DFT results

2H-molybdenum disulfide (space group P63/mmc, hexagonal), hydrogen at an interstitial site paired with carbon replacing sulfur, 2H polytype, at the measured lattice, charge -1, atom: Mo with 1 C at 2.11 Å and 5 S at 2.40 to 2.41 Å, 2.1 Å from the defect by r2SCAN ΔSCF (remark: such values missed their lab check, which had only other elements) → ΔE_B(Mo 3d) relative to the perfect crystal -0.65 eV, initial-state component of the molybdenum 3d XPS chemical shift, referenced to the defect-free host -0.69 eV, final-state contribution to the Mo 3d core-level shift relative to the perfect crystal 0.04 eV